First-principles data

monoclinic IGZO in P2/m, nitrogen-for-oxygen substitution, Ga and Zn ordered in rows, charge +4, C1 symmetry, local vibrational mode: the 3rd highest of 3 found about its light atoms, mostly of atoms other than the defect's N
functional: RPBE at r2SCAN's lattice
remark: its lab check passed, but had no case like this; further local modes may be missing
harmonic wavenumber: 733 cm-1

[Ti(H₃SiO₄)(OH)₅]²⁻ in aqueous solution, octahedral, singlet, ligand bound by 1 O, protonated at O ×3; ligand, in any protonation state: silicate
functional: ωB97M-V/SMD//B3LYP-D4 with no outer waters
intrinsic atomic orbital charge on Ti: 1.48 e
intrinsic atomic orbital charge on the H3SiO4 ligand: -0.80 e
mean intrinsic atomic orbital charge per hydroxide ligand: -0.54 e
intrinsic atomic orbital charge on the most positive H: 0.416 e

1L-SnTe in the SnS-type phase, biaxial strain ε = -2%, relaxation started from a polar configuration
functional: r2SCAN+rVV10
remark: not checked against measurements
2D stress along the armchair axis (positive if tensile): -1.04 N/m
2D stress along the zigzag axis (positive if tensile): -1.43 N/m

OH-terminated amorphous Ta₂O₅ (4.7 OH nm⁻²), MoCl5 adsorbed on a full inhibitor layer of aniline (bound by aniline + OH* → C6H6N* + H2O; 3.9 per nm²), less one molecule per cell,, at a gas pressure of 10 Pa, in a 1.27 nm² simulation cell
functional: transition-state theory on HSE06-D3(BJ)//r2SCAN+rVV10
remark: not checked against measurements; one patch of a glass that a learned potential made; the adsorbed precursor is ionized, so this holds only at about one per cell; the slab has a lower form; with estimated vibrations
log10 of the equilibrium fractional coverage by the intact molecule, ignoring reactions (400 °C): -3.8

silicon, boron substitutional paired with interstitial manganese, charge +1, spin 5/2, about C3v symmetry, nucleus: Mn with 1 B at 2.21 Å and 9 Si at 2.48 to 2.82 Å, part of the defect and with the most spin
functional: r2SCAN on HSE06 geometries
remark: transition-metal guests' couplings missed their lab check; the orbital term is left out, and may be large
isotropic ⁵⁵Mn hyperfine coupling a: -48.7 MHz
axial ⁵⁵Mn hyperfine coupling b (A∥ = a + 2b): -0.81 MHz

polar orthorhombic (Pca21) Hf₀.₅Zr₀.₅O₂ with Ge on 6.25% of the cation sites, (001) film with ε_xx = ε_yy = -3% in the film plane, one Hf₁₅Zr₁₅Ge₂O₆₄ SQS supercell, all polar units switched together via the tetragonal phase
functional: DFT-PBEsol
remark: not checked against measurements
switching barrier: 64.5 meV per formula unit
energy of the reversed state relative to the start, with the dopants left in place: 9.4 meV per formula unit
spontaneous polarization (half the charge switched along c): 57.9 μC/cm²

Si vacancy near the interface of SiO2 on Si(001) under 1.5% biaxial tension, site with 4 bonded Si neighbours, 2.1 Å into Si from interface 1
functional: DFT-r2SCAN
remark: one site in one model; shallow levels aren't counted; the defect moves or rebonds away from this site; includes a wider rearrangement of the stack
stable charge across the gap of Si: 0.00 e

an N dangling bond (backed by two Si) near the interface of Si3N4 on Si(001), 0.1 Å into the amorphous Si3N4 from interface 1, total charge 0, reaction: N• + H2 → N-H + H
functional: r2SCAN + transition-state theory with a kT/h prefactor
remark: one path at one site in one model; the released atom ends up bonded, not free; a carrier stays in the bands, so the reacting atoms have another charge; not checked against measurements
log10 of the zero-point-corrected forward rate per second (at 125 °C): 6.4
log10 of the zero-point-corrected forward rate per second (at 400 °C): 9.3
log10 of the zero-point-corrected reverse rate per second (at 125 °C): -1.6
log10 of the zero-point-corrected reverse rate per second (at 400 °C): 4.6